Simulation summary

| Compound | Case | Functional | Remark | Result |
|---|---|---|---|---|
| amorphous HfO2 between TiN(001) electrodes with 5.2 more O per nm² | O atom (bonded to 4 Hf at 2.03 to 2.54 Å; 0.2 Å from the defect's centre; 4.2 Å into the amorphous HfO2 from the electrode's outer plane) at an O vacancy (4.2 Å into the amorphous HfO2 from the electrode's outer plane) in a stack | PBEsol ΔSCF on r²SCAN geometries | atoms' shifts narrowly missed their lab check; one small model of the interface; the stack has a lower, rebuilt form; includes a wider rearrangement of the stack; atoms move off their sites; the defect has rebonded away from its first site | core-level O 1s binding-energy shift (relative to the same atom without the defect) 0.30 eV; initial-state part of the O 1s shift (relative to the same atom without the defect) 0.19 eV; final-state (screening) part of the O 1s shift (relative to the same atom without the defect) 0.11 eV |
| amorphous HfO₂ film on amorphous SiO₂ | O atom (bonded to 3 Hf at 2.00 to 2.65 Å; 3.8 Å from the defect's centre; 4.2 Å into the amorphous HfO2 from the interface) at a regular Hf atom (as a self-trapping site) (charge -2; 2.0 Å into the amorphous HfO2 from the interface) in a stack | PBEsol ΔSCF on HSE06 geometries | atoms' shifts narrowly missed their lab check; one small model of the interface; includes a wider rearrangement of the stack | core-level O 1s binding-energy shift (relative to the mean line inside the amorphous HfO2 without the defect) -1.12 eV; initial-state part of the O 1s shift (relative to the mean line inside the amorphous HfO2 without the defect) -0.92 eV; final-state (screening) part of the O 1s shift (relative to the mean line inside the amorphous HfO2 without the defect) -0.20 eV |
| amorphous InGaZnO₄ quenched at 3 K/ps | O atom (neighbours Ga at 1.90 Å (which has 3 O), Zn at 1.97 Å (4 O), In at 2.14 Å (5 O); 1.94 Å from the defect) at an O vacancy holding one H (charge -1; as H on metal; the missing O was bonded to 3 Ga; nearest metals Ga at 1.9 Å, Ga at 2.4 Å, Ga at 2.5 Å, Ga at 2.7 Å and Zn at 3.4 Å) | r²SCAN ΔSCF | not checked against measurements; a learned potential made the glass; it may ionize in a larger cell; metals trap two of the electrons, and in HSE06 such forms are almost never as stable as charge +1; without the cell's charged background, about 0.2 eV higher per unit of positive charge | core-level O 1s binding-energy shift (relative to its element's mean in the defect-free film) -0.82 eV |
| amorphous Al₂O₃ film on amorphous SiO₂ | O atom (bonded to 2 Si at 1.61 to 1.62 Å with an angle of 150°; 2.3 Å from the defect's centre; 6.5 Å into the amorphous SiO2 from the interface) at an O vacancy (charge +1; spin moment 1 μB; 5.9 Å into the amorphous SiO2 from the interface) in a stack | PBEsol ΔSCF on HSE06 geometries | atoms' shifts narrowly missed their lab check; one small model of the interface; the mean of any spin-split line | core-level O 1s binding-energy shift (relative to the same atom without the defect) 0.70 eV |